Simulation summary

crystal  space group  system  method  remark  result
orthorhombic GeHfTe4  Cmc21  (110) facet, film thickness 7.7 Å  HSE06@PBE  -  ionization energy 5.1 eV
monoclinic Al4GaInN6  Cm  -  MACE-MPA-0 (machine-learned potential)  -  bulk modulus B0 174 GPa
zinc-blende AlP  -  Li_{i}^{0} defect, 32-site supercell  PBEsol  -  largest displacement of a host atom 0.060 angstrom
triclinic P4Ru  -  (010) facet, film thickness 13.2 Å  PBE  -  surface energy 1.6 J/m2
chalcopyrite AgAlTe2  -  (110) facet, film thickness 8.8 Å  PET-MAD-S 1.6+D3(BJ) (machine-learned potential)  -  surface energy 0.5 J/m2
trigonal MoO9TeW  P3m1  -  PET-OMat-S (machine-learned potential)  -  bulk modulus B0 197 GPa
orthorhombic Ge2NiPd  Pmn21  (100) facet, film thickness 7.1 Å  PBE  -  WF 4.5 eV
α-Sn  Fd-3m  neutral F interstitial, 32-atom cell, from the pure elements  SevenNet-0 (machine-learned potential)  -  E_f -2.4 eV
Cu2BrCl  Cm  -  r2SCAN  doubtful: it includes the strain energy of another functional's geometry  formation energy -0.5 eV per atom
orthorhombic Ge3SiTi2V2  Fmm2  -  PET-OMat-S (machine-learned potential)  -  shear modulus (VRH average) 58.83 GPa; E_Hill 153.9 GPa; highest Γ-point phonon frequency of the simulation cell 368.9 cm⁻¹; mixing enthalpy with respect to Pmm2 TiVGe2 and Pmm2 TiVSi2 9.098 meV/atom; Voigt-Reuss-Hill Poisson ratio ν_VRH 0.308; vL (polycrystal) 5.897 km/s
hexagonal BaSn3  P63/mmc  (0001) facet, film thickness 10.8 Å  PBEsol  doubtful  N(E) within ~0.2 eV of EF 0.337 states/eV per atom
MoS2  -  sheet  revPBE  -  ionization energy 5.8 eV